Relaxed structures from a DFT study of CH3OH adsorbed on Rh(211) precovered with 5.6 Cl per nm²

They can include metastable forms and reference structures, such as a clean host or a free molecule. Learned potentials proposed many of the starting structures, and made any amorphous part.

A slab (CCl6H4ORh72), relaxed in rev-vdW-DF2 with the first 36 atoms held:
84
Lattice="10.4379 0 0 -2.0876 10.227 0 0 0 25" pbc="T T F"
Rh 9.394 0.852 6
Rh 7.307 2.557 6
Rh 5.219 4.261 6
Rh 3.131 5.966 6
Rh 1.044 7.67 6
Rh -1.044 9.375 6
Rh 3.479 0 6.778
Rh 1.392 1.704 6.778
Rh -0.696 3.409 6.778
Rh 7.654 5.114 6.778
Rh 5.567 6.818 6.778
Rh 3.479 8.523 6.778
Rh 5.915 0.852 7.556
Rh 3.827 2.557 7.556
Rh 1.74 4.261 7.556
Rh -0.348 5.966 7.556
Rh 8.002 7.67 7.556
Rh 5.915 9.375 7.556
Rh 0 0 8.334
Rh 8.35 1.704 8.334
Rh 6.263 3.409 8.334
Rh 4.175 5.114 8.334
Rh 2.088 6.818 8.334
Rh 0 8.523 8.334
Rh 2.436 0.852 9.112
Rh 0.348 2.557 9.112
Rh 8.698 4.261 9.112
Rh 6.611 5.966 9.112
Rh 4.523 7.67 9.112
Rh 2.436 9.375 9.112
Rh 6.959 0 9.89
Rh 4.871 1.704 9.89
Rh 2.783 3.409 9.89
Rh 0.696 5.114 9.89
Rh -1.392 6.818 9.89
Rh 6.959 8.523 9.89
Rh 9.383 0.842 10.642
Rh 7.305 2.546 10.636
Rh 5.211 4.256 10.642
Rh 3.125 5.954 10.641
Rh 1.035 7.661 10.643
Rh -1.049 9.362 10.639
Rh 1.375 1.686 11.404
Rh 9.738 3.391 11.439
Rh 7.644 5.084 11.439
Rh 5.551 6.808 11.447
Rh 3.467 8.506 11.402
Rh 1.378 10.205 11.46
Rh 5.92 0.855 12.187
Rh 3.826 2.558 12.206
Rh 1.738 4.271 12.196
Rh -0.349 5.973 12.208
Rh 7.994 7.657 12.199
Rh 5.911 9.377 12.214
Rh 8.347 1.694 13.013
Rh 6.264 3.403 12.971
Rh 4.161 5.102 12.996
Rh 2.071 6.803 12.984
Rh -0.003 8.517 13.002
Rh 8.343 10.217 12.976
Rh 2.454 0.824 13.714
Rh 0.319 2.51 13.701
Rh 8.694 4.258 13.721
Rh 4.523 7.645 13.706
Rh 2.393 9.35 13.723
Rh 6.562 5.931 13.767
Rh 7.038 0.06 14.49
Rh 4.885 1.76 14.456
Rh 2.871 3.436 14.488
Rh 0.673 5.178 14.506
Rh -1.369 6.86 14.461
Rh 6.967 8.561 14.452
Cl 1.429 1.623 15.715
Cl 3.484 8.476 15.715
H 6.379 4.218 15.832
O 6.007 5.123 15.756
Cl 9.289 4.328 16.02
Cl 2.417 5.083 16.119
Cl 6.429 1.646 16.219
Cl 8.405 8.239 16.272
H 5.571 6.755 16.918
C 6.034 5.771 17.049
H 7.065 5.887 17.409
H 5.438 5.171 17.751

A slab (CCl6H4ORh72), relaxed in rev-vdW-DF2 with the first 36 atoms held:
84
Lattice="10.4379 0 0 -2.0876 10.227 0 0 0 25" pbc="T T F"
Rh 9.394 0.852 6
Rh 7.307 2.557 6
Rh 5.219 4.261 6
Rh 3.131 5.966 6
Rh 1.044 7.67 6
Rh -1.044 9.375 6
Rh 3.479 0 6.778
Rh 1.392 1.704 6.778
Rh -0.696 3.409 6.778
Rh 7.654 5.114 6.778
Rh 5.567 6.818 6.778
Rh 3.479 8.523 6.778
Rh 5.915 0.852 7.556
Rh 3.827 2.557 7.556
Rh 1.74 4.261 7.556
Rh -0.348 5.966 7.556
Rh 8.002 7.67 7.556
Rh 5.915 9.375 7.556
Rh 0 0 8.334
Rh 8.35 1.704 8.334
Rh 6.263 3.409 8.334
Rh 4.175 5.114 8.334
Rh 2.088 6.818 8.334
Rh 0 8.523 8.334
Rh 2.436 0.852 9.112
Rh 0.348 2.557 9.112
Rh 8.698 4.261 9.112
Rh 6.611 5.966 9.112
Rh 4.523 7.67 9.112
Rh 2.436 9.375 9.112
Rh 6.959 0 9.89
Rh 4.871 1.704 9.89
Rh 2.783 3.409 9.89
Rh 0.696 5.114 9.89
Rh -1.392 6.818 9.89
Rh 6.959 8.523 9.89
Rh 9.384 0.845 10.635
Rh 7.303 2.547 10.636
Rh 5.208 4.255 10.646
Rh 3.128 5.959 10.646
Rh 1.038 7.665 10.645
Rh -1.05 9.361 10.637
Rh 1.376 1.683 11.403
Rh 7.641 5.089 11.403
Rh 3.464 8.497 11.446
Rh 1.371 10.216 11.438
Rh 9.727 3.388 11.46
Rh 5.554 6.798 11.456
Rh 5.901 0.836 12.191
Rh 3.82 2.556 12.217
Rh 1.74 4.263 12.191
Rh -0.35 5.967 12.213
Rh 7.999 7.668 12.183
Rh 5.901 9.368 12.217
Rh 8.347 1.698 12.997
Rh 6.254 3.395 12.978
Rh 4.169 5.099 13.018
Rh 2.089 6.811 12.986
Rh -0.014 8.51 12.999
Rh 8.336 10.224 12.967
Rh 2.429 0.826 13.701
Rh 0.308 2.531 13.728
Rh 8.707 4.229 13.716
Rh 6.582 5.931 13.719
Rh 4.556 7.661 13.778
Rh 2.398 9.352 13.759
Rh 7.001 0.03 14.454
Rh 4.888 1.741 14.457
Rh 2.853 3.453 14.489
Rh 0.694 5.162 14.462
Rh -1.325 6.865 14.482
Rh 6.968 8.59 14.453
Cl 1.305 1.545 15.689
Cl 7.586 4.938 15.707
O 4.105 7.141 15.822
Cl 1.66 8.835 15.917
H 3.209 7.559 15.976
Cl 8.46 8.35 16.228
Cl 6.249 1.255 16.311
Cl 2.085 4.819 16.294
H 5.897 6.932 16.817
C 4.922 7.4 16.986
H 5.044 8.481 17.151
H 4.432 6.934 17.854

A slab (CCl6H4ORh72), relaxed in rev-vdW-DF2 with the first 36 atoms held:
84
Lattice="10.4379 0 0 -2.0876 10.227 0 0 0 25" pbc="T T F"
Rh 9.394 0.852 6
Rh 7.307 2.557 6
Rh 5.219 4.261 6
Rh 3.131 5.966 6
Rh 1.044 7.67 6
Rh -1.044 9.375 6
Rh 3.479 0 6.778
Rh 1.392 1.704 6.778
Rh -0.696 3.409 6.778
Rh 7.654 5.114 6.778
Rh 5.567 6.818 6.778
Rh 3.479 8.523 6.778
Rh 5.915 0.852 7.556
Rh 3.827 2.557 7.556
Rh 1.74 4.261 7.556
Rh -0.348 5.966 7.556
Rh 8.002 7.67 7.556
Rh 5.915 9.375 7.556
Rh 0 0 8.334
Rh 8.35 1.704 8.334
Rh 6.263 3.409 8.334
Rh 4.175 5.114 8.334
Rh 2.088 6.818 8.334
Rh 0 8.523 8.334
Rh 2.436 0.852 9.112
Rh 0.348 2.557 9.112
Rh 8.698 4.261 9.112
Rh 6.611 5.966 9.112
Rh 4.523 7.67 9.112
Rh 2.436 9.375 9.112
Rh 6.959 0 9.89
Rh 4.871 1.704 9.89
Rh 2.783 3.409 9.89
Rh 0.696 5.114 9.89
Rh -1.392 6.818 9.89
Rh 6.959 8.523 9.89
Rh 9.392 0.843 10.633
Rh 3.123 5.958 10.638
Rh 1.039 7.659 10.636
Rh -1.056 9.368 10.64
Rh 7.282 2.551 10.658
Rh 5.214 4.237 10.669
Rh 9.725 3.388 11.401
Rh 5.552 6.798 11.399
Rh 1.375 10.204 11.399
Rh 1.38 1.692 11.454
Rh 7.64 5.099 11.461
Rh 3.467 8.505 11.454
Rh 5.922 0.841 12.2
Rh 3.808 2.565 12.209
Rh 1.727 4.267 12.207
Rh -0.348 5.97 12.181
Rh 7.998 7.679 12.209
Rh 5.915 9.372 12.182
Rh 8.349 1.7 12.968
Rh 4.163 5.117 12.985
Rh 2.082 6.804 13.001
Rh -0.007 8.519 12.969
Rh 8.337 10.215 13.005
Rh 6.267 3.433 13.1
Rh 2.396 0.831 13.71
Rh 0.344 2.517 13.714
Rh 8.696 4.263 13.725
Rh 6.626 5.985 13.718
Rh 4.471 7.647 13.726
Rh 2.441 9.33 13.713
Rh 2.787 3.423 14.444
Rh 6.965 0.027 14.45
Rh 4.831 1.657 14.497
Rh 0.767 5.18 14.462
Rh -1.377 6.888 14.461
Rh 7.043 8.586 14.487
Cl 6.249 3.247 15.506
Cl 3.516 0.034 15.75
Cl 5.499 6.743 15.726
Cl -0.615 3.251 15.79
Cl 0.139 6.674 16.234
Cl 6.405 10.085 16.219
O 2.512 3.331 16.604
H 1.538 3.325 16.733
H 4.185 4.341 17.228
H 2.697 5.347 17.198
C 3.111 4.358 17.44
H 2.929 4.107 18.494

A slab (CCl6H4ORh72), relaxed in rev-vdW-DF2 with the first 36 atoms held:
84
Lattice="10.4379 0 0 -2.0876 10.227 0 0 0 25" pbc="T T F"
Rh 9.394 0.852 6
Rh 7.307 2.557 6
Rh 5.219 4.261 6
Rh 3.131 5.966 6
Rh 1.044 7.67 6
Rh -1.044 9.375 6
Rh 3.479 0 6.778
Rh 1.392 1.704 6.778
Rh -0.696 3.409 6.778
Rh 7.654 5.114 6.778
Rh 5.567 6.818 6.778
Rh 3.479 8.523 6.778
Rh 5.915 0.852 7.556
Rh 3.827 2.557 7.556
Rh 1.74 4.261 7.556
Rh -0.348 5.966 7.556
Rh 8.002 7.67 7.556
Rh 5.915 9.375 7.556
Rh 0 0 8.334
Rh 8.35 1.704 8.334
Rh 6.263 3.409 8.334
Rh 4.175 5.114 8.334
Rh 2.088 6.818 8.334
Rh 0 8.523 8.334
Rh 2.436 0.852 9.112
Rh 0.348 2.557 9.112
Rh 8.698 4.261 9.112
Rh 6.611 5.966 9.112
Rh 4.523 7.67 9.112
Rh 2.436 9.375 9.112
Rh 6.959 0 9.89
Rh 4.871 1.704 9.89
Rh 2.783 3.409 9.89
Rh 0.696 5.114 9.89
Rh -1.392 6.818 9.89
Rh 6.959 8.523 9.89
Rh 9.382 0.842 10.643
Rh 7.3 2.543 10.642
Rh 5.209 4.255 10.643
Rh 3.125 5.955 10.637
Rh 1.03 7.662 10.641
Rh -1.049 9.358 10.641
Rh 1.379 1.685 11.402
Rh 9.734 3.391 11.448
Rh 7.64 5.09 11.419
Rh 5.545 6.814 11.432
Rh 3.462 8.505 11.402
Rh 1.378 10.209 11.459
Rh 5.919 0.853 12.199
Rh 3.822 2.572 12.211
Rh 1.739 4.261 12.19
Rh -0.364 5.954 12.211
Rh 7.997 7.677 12.199
Rh 5.926 9.368 12.222
Rh 8.341 1.695 12.992
Rh 6.258 3.414 12.99
Rh 4.182 5.11 13.022
Rh 2.078 6.813 12.97
Rh -0.001 8.514 13.014
Rh 8.352 10.215 12.974
Rh 2.435 0.821 13.715
Rh 0.317 2.531 13.713
Rh 6.595 5.965 13.684
Rh 4.509 7.616 13.721
Rh 2.414 9.375 13.714
Rh 8.692 4.23 13.767
Rh -1.36 6.79 14.44
Rh 6.945 0.088 14.473
Rh 4.896 1.737 14.452
Rh 2.855 3.478 14.492
Rh 0.683 5.183 14.452
Rh 7.005 8.513 14.542
Cl 1.387 1.623 15.71
Cl 3.422 8.514 15.712
O 8.184 3.586 15.773
H 7.232 3.349 15.935
Cl 8.642 0.104 16.071
Cl 2.189 5.021 16.216
Cl 7.965 7.296 16.409
Cl 5.319 2.618 16.519
H -0.501 3.862 16.815
C 8.865 3.782 17.03
H 8.514 4.702 17.52
H 8.681 2.906 17.669
